Computed values

At the HSE06 level, HfTiS4 (P2/m) (remark: doubtful: the step to a band edge, which was taken from another method's bands, may not hold here) shows a theoretical lowest direct band-gap energy E_dir of 1.028 eV.

At the r2SCAN level, infinite-layer SrFeO2 shows a net magnetic moment μ of 0.90 μB per atom.

According to PBE, PtNi2GeSi2 (Pmm2, #25) has a mean density of states in a window of roughly ±0.4 eV centred on EF of 0.281 states/eV per atom.

At the rigid-ion Morse (force field) level, Ba2TiSnO6 (P4/mmm) (-2% biaxial strain in the (001) plane) shows a cell volume per atom of 13.1 A^3/atom.

At the vdW-DF level, WSbBr (P-6m2, #187) shows a theoretical bandgap of 0.00 eV.

According to PBEsol, ordered AlP0.6As0.4 (Imm2, #44) has a mh* (harmonic average over directions) of 0.408 m0, a Voigt–Reuss–Hill shear modulus of 43.20 GPa, an E_VRH of 110.0 GPa, a νH of 0.273 and an empirical Vickers hardness estimate of 6.523 GPa.

According to PET-OMat-S (machine-learned potential), Sr2Mn2SiGe (Pmm2, #25) (remark: without LO-TO splitting) has a highest optical phonon frequency at Γ of 306 1/cm.

At the PBEsol level, LuTaO4 (P-4m2, #115) (remark: doubtful) shows an electron effective mass of 0.65 m0.

According to SevenNet-l3i5 (machine-learned potential), RhCoPd2 (C2/m) has an enthalpy of formation of 0.11 eV atom⁻¹.

At the PBEsol level, TiGeO4 (Cmmm, #65) (remark: without LO-TO splitting) shows a highest optical phonon frequency at Γ of 799 1/cm.

According to PBE+U, KTl6VO6 (R-3m, #166) has a cell volume per atom of 23.6 A^3/atom.

At the MACE-MPA-0 (machine-learned potential) level, Sn2PbZrO6 (Fm-3m, #225) shows a cell volume per atom of 15.0 A^3/atom.

According to PBE+D3(BJ), K2CuGaH6 (Fm-3m, #225) (at 3 GPa) has a mean density of states in a window of roughly ±0.2 eV centred on EF of 0.109 states/eV per atom.

At the PBEsol level, ordered InP0.5As0.5 (P-4m2, #115) (+1.5% shear strain between [110] and [001]) shows a mean nearest-neighbour (NN) spacing of 2.571 Å, a d_min(As–first shell) of 2.614 Å and a distance from As to its farthest first-shell neighbor of 2.623 Å.

At the revPBE level, B4AsSb3 (P-4m2, #115) (remark: doubtful: it includes the strain energy of another functional's geometry) shows an enthalpy of formation of 0.30 eV atom⁻¹.

At the r2SCAN level, PbSnO3 (Pm-3m, #221) (at 5 GPa) shows an electron effective mass of 0.28 m0.